Q: What does r2SCAN (VASP, relaxed) give for B substituting for Si in plane 5 (site 1, 4 Si neighbors) at the a-Ti0.50Si0.50/Si interface, sample 2?
A: The impurity segregation energy from the bulk is -0.602 eV, the ΔSBH for electrons is 0.823 eV and the extra volume due to the impurity atom is -11.8 Å³.

Task: estimate the PET-MAD (a learned potential) result for the Si(111)/SiO2 interface (model A, ε = -1.0%) with Si hopping via O-Si⁴⁺-O around site 28 (θ(Si-O-Si) = 148°, 127°).
Answer: formation energy referenced to the atom in crystalline Si 2.99 eV and migration barrier height ΔEm 2.12 eV

Q: What does PET-MAD (a learned potential) give for chemisorbed O on 1 ML Ru/Cu(111) strained by +1.5%?
A: The energy of adsorption of oxygen at 1/4 ML surface coverage is -3.50 eV, the E_ads(O) from 1/4 to 1/2 ML is -3.45 eV, the differential adsorption energy of oxygen on going from 1/2 to 1 monolayer is -2.31 eV and the ω⊥ of adsorbed O at θ = 1/4 ML is 570 1/cm.

Task: estimate the HSE06 with spin–orbit coupling result for Sb in a void of the film (site 2, with 3 Ti and 6 Si as neighbours) at a contact of amorphous Ti0.50Si0.50 on Si, wide sample 7.
Answer: impurity segregation energy from the bulk -0.619 eV and ΔSBH for electrons 0.0552 eV

Task: estimate the PET-MAD (a learned potential) result for the S-doped Mo Σ13(510) GB (substitutional, open site + tight site).
Answer: grain boundary segregation energy per defect -2.30 eV, grain-boundary energy γGB -1.22 J/m2 and volume expansion per unit boundary area 1.29 Å

Task: estimate the PET-MAD (a learned potential, grain ang: 15, relaxed ang: 11) result for a Σ5(310) grain boundary in Cu with O in hole 1 and O in hole 2 and C in hole 3.
Answer: grain boundary segregation energy per defect -0.865 eV, grain-boundary energy γGB -1.11 J/m2 and volume expansion per unit boundary area 1.60 Å

Task: estimate the PET-MAD (a learned potential) result for a Σ19(331) grain boundary in Rh with substitutional Si at the tight site.
Answer: grain boundary segregation energy per defect -0.269 eV and volume expansion per unit boundary area 0.903 Å

Task: estimate the r2SCAN (our DFT code) result for oxygen adsorbed on a single atomic layer of titanium on molybdenum (110).
Answer: energy of adsorption of oxygen at 1/4 ML surface coverage -6.09 eV, E_ads(O) from 1/4 to 1/2 ML -5.70 eV, differential adsorption energy of oxygen on going from 1/2 to 1 monolayer -4.70 eV, work function change at 1/4 ML -0.27 eV and ω⊥ of adsorbed O at θ = 1/4 ML 505 1/cm

Q: What does BEEF-vdW (VASP) give for oxygen on Ru(0001), after 30 L of O2 at 200 K?
A: The differential adsorption energy of atomic oxygen at the coverage reached is -1.76 eV and the mean Ead of atomic oxygen is -2.16 eV.

Q: What does PET-MAD (a learned potential) give for oxygen on Fe(110) at +2% strain?
A: The energy of adsorption of oxygen at 1/4 ML surface coverage is -4.91 eV, the E_ads(O) from 1/4 to 1/2 ML is -3.51 eV, the differential adsorption energy of oxygen on going from 1/2 to 1 monolayer is -2.96 eV and the ω⊥ of adsorbed O at θ = 1/4 ML is 465 1/cm.

Q: What does PET-MAD (a learned potential, unrelaxed) give for sulfur incorporated interstitially in an amorphous Ti0.50(Si,Ge)0.50 film contacting Si0.5Ge0.5 (site 1 of sample 22, with 2 titanium, 5 germanium and 2 silicon neighbors)?
A: The impurity segregation energy from the bulk is 2.48 eV.

Q: What does HSE06 (our DFT code) give for oxygen adsorbed on a single atomic layer of technetium on iridium (111)?
A: The energy of adsorption of oxygen at 1/4 ML surface coverage is -3.63 eV, the E_ads(O) from 1/4 to 1/2 ML is -3.35 eV, the differential adsorption energy of oxygen on going from 1/2 to 1 monolayer is -2.90 eV and the work function change at 1/4 ML is 0.24 eV.

Q: What does PET-MAD (a learned potential) give for the Ru (10-13) grain boundary with C at interstitial site 1?
A: The grain boundary segregation energy per defect is -0.978 eV, the grain-boundary energy γGB is -0.0806 J/m2 and the volume expansion per unit boundary area is 0.264 Å.

Q: What does the mean of r2SCAN and BEEF-vdW give for oxygen on a monolayer of V on Mo on V(110) at +2% strain?
A: The energy of adsorption of oxygen at 1/4 ML surface coverage is -5.31 eV, the E_ads(O) from 1/4 to 1/2 ML is -4.71 eV, the differential adsorption energy of oxygen on going from 1/2 to 1 monolayer is -3.76 eV, the work function change at 1/4 ML is -0.01 eV, the ω⊥ of adsorbed O at θ = 1/4 ML is 499 1/cm and the energy of surface–subsurface layer interchange in the presence of chemisorbed O is 0.55 eV per atom.

Task: estimate the PET-MAD (a learned potential) result for P hopping along Si³⁺-O-Ge(for Si⁴⁺) at a Si(001)/SiO2 interface, model A (across 28: Si-O-Si 167°).
Answer: formation energy referenced to the atom in crystalline Si 4.60 eV and migration barrier height ΔEm 0.234 eV

Task: estimate the r2SCAN (VASP, on a learned potential's structure) result for the Si¹⁺–Si¹⁺–O diffusion pathway for As in Si(110)/SiO2 interface model A (entry 29, d_Si–Si = 2.38 Å, θ_Si–O–Si = 143°) strained by -1.2%.
Answer: formation energy referenced to the atom in crystalline Si 2.53 eV and E_final − E_initial for the jump 0.995 eV

Task: estimate the HSE06 result for S migration along the Si⁰-Si²⁺-O path at the Si(110)/SiO2 interface (model C, entry 10, Si-Si bond length 2.40 Å, Si-O-Si bond angle 135°).
Answer: formation energy referenced to the atom in crystalline Si -1.26 eV, E_final − E_initial for the jump 1.70 eV and migration barrier height ΔEm 2.78 eV

Q: What does PET-MAD (a learned potential, unrelaxed) give for Se in a void of the film (site 1, with 1 Ti, 4 Ge and 1 Si as neighbours) at a contact of amorphous Ti0.62(Si,Ge)0.38 on Si0.5Ge0.5, sample 1?
A: The impurity segregation energy from the bulk is -0.512 eV.

Q: What does LDA (SIESTA, unrelaxed, basis: double-ζ polarised, transmission mesh ang: 130) give for the O-doped Mo Σ19(116) grain boundary (interstitial site 1)?
A: The specific GB resistivity γ is 0.8255 fΩ m².

Task: estimate the a tunnelling model on r2SCAN (VASP, relaxed) result for the Sn-for-Ge substitution at plane 2, site 5 (3 Ge + 1 Si coordination) in wide sample 9 of the a-Ti0.50(Si,Ge)0.50-on-Si0.5Ge0.5 contact.
Answer: log base 10 of the area-specific contact resistance in Ω cm² -8.85

Task: estimate the r2SCAN result for a Σ9(114) grain boundary in Cu with S for its roomy atom.
Answer: grain boundary segregation energy per defect -0.274 eV, grain-boundary energy γGB 0.571 J/m2 and volume expansion per unit boundary area 0.887 Å

Q: What does r2SCAN (our DFT code) give for O2 on O/Pd(111) (3/8 ML O*, adjacent to the pair)?
A: The O2 dissociation activation energy Ea is 1 eV, the energy of dissociative adsorption of O2 is -0.223 eV and the work function before O2 adsorption is 6.07 eV.

Q: What does PET-MAD (a learned potential) give for a Σ = 7 (123) boundary in Cu with O inserted into interstice 1?
A: The grain boundary segregation energy per defect is -0.86 eV, the grain-boundary energy γGB is 0.348 J/m2 and the volume expansion per unit boundary area is 0.528 Å.

Q: What does PET-MAD (a learned potential) give for carbon diffusing by the O-Si⁴⁺-O route where SiO2 meets the Si(001) substrate (interface model A, around site 29, Si-O-Si bridging angles 148° and 165°)?
A: The E_final − E_initial for the jump is 1.11 eV and the migration barrier height ΔEm is 2.89 eV.